Calculated properties

Within RPBE, C diffusion along the Σ5 (001) twist grain boundary in fcc Ir (remark: the same calculation in r2SCAN missed its lab check) is found to have a segregation energy relative to the most stable site in bulk Ir (negative = favourable) of -1.03 eV.
Within GGA-PBEsol, C diffusion along the coincidence interface of Ir(111) with Si-terminated 3C-SiC(111) (matched at 4:3 surface cells, rotated by 30°, SiC strained by 1.9% and 1.9%) (remark: the same calculation in r2SCAN missed its lab check; an idealized interface) is found to have a segregation energy relative to the most stable site in bulk Ir (negative = favourable) of -0.71 eV.
Within rev-vdW-DF2, C diffusion along the coincidence interface of Ir(111) with two sheets of graphene (surface cell ratio 13:16, relative rotation 13.9°, residual graphene strain -0.5% / -0.5%) (remark: the same calculation in r2SCAN missed its lab check; an idealized interface) is found to have a segregation energy relative to the most stable site in bulk Ir (negative = favourable) of -2.02 eV.
Within r2SCAN meta-GGA, Si diffusion along the Ir(111)/N-terminated TiN(111) coincidence interface (periodic interface cell with 16:13 surface cells, 13.9° between the lattices, TiN strain 0.8% × 0.8%) (remark: this method missed its lab check; an idealized interface) is found to have a segregation energy relative to the most stable site in bulk Ir (negative = favourable) of -1.42 eV.
Within r2SCAN meta-GGA, N diffusion along the coincidence interface of Ir(111) with N-terminated WC-type TaN(0001) (periodic interface cell with 16:13 surface cells, 13.9° between the lattices, TaN strain 2.7% × 2.7%) (remark: this method missed its lab check; an idealized interface; some host atoms leave their sites in the lowest form) is found to have a segregation energy relative to the most stable site in bulk Ir (negative = favourable) of -1.52 eV.